Computed values

According to hybrid DFT (HSE06), Fe2Ni3Al3 (Amm2, orthorhombic) (remark: doubtful: it includes the strain energy of another functional's geometry) has an energy relative to the composition-weighted average of Fe5Al3 and Ni5Al3 in their Cmmm forms of -132.8 meV per atom.

At the hybrid DFT (HSE06) level, Fe4NiAl3 (Cmmm, orthorhombic) (remark: doubtful: it includes the strain energy of another functional's geometry) shows an energy relative to the composition-weighted average of Fe5Al3 and Ni5Al3 in their Cmmm forms of 172.4 meV per atom.